Calculated properties

We ran GGA-PBEsol on Sc₂In₂AlGaN₆ (Cm) and found that its electron effective mass m* is 0.29 m_e. When a 2D sheet of β-ZrNCl (2 ML) is calculated with rev-vdW-DF2, the electron effective mass m* is 0.58 m_e. When a 2D sheet of rhombohedral MoS₂ (2 ML) is calculated with PBE+D3(BJ) (remark: doubtful), the electron effective mass m* is 0.77 m_e. When Sn₄SeS₇ (P3m1) is calculated with rVV10, the electron effective mass m* is 0.38 m_e. We ran GGA-PBEsol on defect chalcopyrite ZnAl₂Se₄ and found that its electron effective mass m* is 0.19 m_e. When HfZrS₄ (P2/m) is calculated with PBE+D3(BJ) (remark: doubtful), the electron effective mass m* is 0.55 m_e. We ran GGA-PBEsol on Ga4Sc3AlO12 (P1) and found that its electron effective mass m* is 0.36 m_e. We ran GGA-PBE on Li8Se3S (Pm-3m) and found that its electron effective mass m* is 0.38 m_e. We ran rev-vdW-DF2 on a 2D sheet of Ge₂SSe (Pmc2₁) (4 ML) and found that its electron effective mass m* is 1.77 m_e. We ran GGA-PBEsol on Cd₂ZnCuGe₂O₈ (Pm) and found that its electron effective mass m* is 3.22 m_e. We ran GGA-PBE on SnGe₃Si₈ (P1) (remark: doubtful) and found that its electron effective mass m* is 0.26 m_e. We ran GGA-PBE on YInGe₂O₇ (C2) and found that its electron effective mass m* is 0.34 m_e. When Ga₂Al₂PN₃ (I4̄2m) is calculated with PW91, the electron effective mass m* is 0.18 m_e. When a sheet of PtS2 (P-3m1) (2 layers) is calculated with PBE+D3(BJ), the electron effective mass m* is 0.37 m_e. When CrPS₄ (C2/m) is calculated with rev-vdW-DF2, the electron effective mass m* is 1.07 m_e. When Sr₂ZrSnO₆ (I4/m) is calculated with GGA-PBE, the electron effective mass m* is 0.49 m_e. We ran r²SCAN on Cd₃HgSe₃S (Pm) and found that its electron effective mass m* is 0.07 m_e. We ran PBE+D3(BJ) on In₃GaTeSe₃ (Cm) and found that its electron effective mass m* is 0.07 m_e. When Mg₂ZnCdCl₈ (P1̄) is calculated with optB86b-vdW, the electron effective mass m* is 0.45 m_e. When a 2D sheet of Al₂Ga₄Se₃S₃ is calculated with DFT-LDA, the electron effective mass m* is 0.24 m_e. We ran GGA-PBE on Cd₂GeSiO₆ (R3) and found that its electron effective mass m* is 0.22 m_e. We ran PBEsol+D3(BJ) on SnGeS₂Se₂ (C2) and found that its electron effective mass m* is 0.25 m_e. When Pb₆Se₂STe₃ (Cm) is calculated with DFT-LDA (remark: doubtful), the electron effective mass m* is 0.13 m_e. We ran rVV10 on HfZrBr₄Cl₄ (P2) (remark: doubtful) and found that its electron effective mass m* is 4.07 m_e. When Sc2AlGaO6 (R3) is calculated with GGA-PBEsol, the electron effective mass m* is 0.69 m_e. When Ge4SeS3 (R3m) is calculated with GLLB-SC, the electron effective mass m* is 0.34 m_e. We ran DFT-LDA on CdZn₄Se₅ (Cm) and found that its electron effective mass m* is 0.07 m_e. We ran PBE+D3(BJ) on MgSbSe₃ (R3̄) and found that its electron effective mass m* is 0.50 m_e. When Ca₂OsH₆ (Fm3̄m) is calculated with r2SCAN+SOC, the electron effective mass m* is 0.74 m_e. When Sn₃GeSi₄C₈ (R3m) is calculated with AM05, the electron effective mass m* is 0.32 m_e. We ran GGA-PBEsol on Cs₂H₄AsPO₈ (Pm) and found that its electron effective mass m* is 0.64 m_e. We ran r2SCAN+rVV10 on a sheet of CrOCl (Pmmn) (2 layers) and found that its electron effective mass m* is 1.21 m_e.